Computed values

| crystal | space group | case | theory | remark | result |
|---|---|---|---|---|---|
| tetragonal V8Au | I4/mmm, No. 139 | - | MACE-MPA-0 (machine-learned potential) | without LO-TO splitting | top zone-centre optical mode 254 1/cm |
| Ca2CrTaO6 | C2/m | neutral Ca vacancy, 40-atom cell | WC | not the ground state | net magnetic moment of the simulation cell (spin only) 10 μ_B; largest atomic spin magnetic moment 2.263 μ_B |
| tetragonal AuCu4 | I4/m, No. 87 | (110) surface plane, 8.3 Å thick layer | LDA | - | electron work function 4.58 eV |
| BaTeSe2 | C2/c | neutral Se vacancy, 32-atom cell | HSE06 | - | theoretical largest E_g near the Fermi energy 1.130 eV; theoretical energy gap between occupied and unoccupied states 1.130 eV |